Task: estimate the r2SCAN ΔSCF result for the nearest metal to an H on metal at an O vacancy holding two H (charge 0) in amorphous In-Ga-Zn oxide (In:Ga:Zn = 1:3:2) (remark: not checked against measurements; a learned potential made the glass).
Answer: mean Zn 2p core-level binding-energy shift over 4 Zn sites (relative to the Zn mean in the defect-free film) 0.27 eV, Zn 2p BE shift vs. the defect-free film's Zn mean (lowest of 4 Zn sites) -0.03 eV, XPS binding-energy shift of Zn 2p from the zinc average in the defect-free film (highest value among 4 sites where the probed atom is Zn) 0.68 eV and Zn 2p ΔBE spread (1σ over the 4 selected sites that are Zn) 0.30 eV